Simulation summary

* LaYNb2O8 (#5), neutral native Nb interstitial, 24-atom host supercell: PBE total spin magnetic moment of the cell 1 Bohr magnetons, largest atomic spin magnetic moment 0.213 Bohr magnetons
* Mo4S7Se (#156), Sb atom occupying a Mo lattice site (site 3 of 4), 1 of 16 replaced: PBE+D3(BJ) (remark: doubtful) total spin magnetic moment of the cell 0.378 Bohr magnetons, largest atomic spin magnetic moment 0.056 Bohr magnetons
* cubic antiperovskite Na3OCl, S atom occupying a Cl lattice site, 1 of 8 replaced: PBE0 total spin magnetic moment of the cell 1 Bohr magnetons, largest atomic spin magnetic moment 0.218 Bohr magnetons
* Cd2ZnS3 (#44), neutral vacant Cd site, 30-atom host supercell: PBE (remark: doubtful: the moment doesn't fit the electron count, so bands are partly filled on this k-mesh) total spin magnetic moment of the cell 1.169 Bohr magnetons, largest atomic spin magnetic moment 0.154 Bohr magnetons